Calculations on Ag4Li2InGa (P4/mmm) with GGA-PBEsol yield a volume of 16.2 Å³ per atom.